Computed values

HISS predicts that ordered Hg<sub>0.6</sub>Zn<sub>0.4</sub>Te (C2) has a theoretical smallest direct gap of 1.032 eV.